Simulation summary

r2SCAN meta-GGA run on diamond cubic Si [Fd-3m], Bi on Si's site next to interstitial N, charge +2, Cs symmetry finished: average distance between the defect N and its 2 neighbouring Si atoms in a supercell of 64 lattice sites sampled at a single k-point = 1.719 angstrom, total magnetic moment (spin contribution) = 0 Bohr magnetons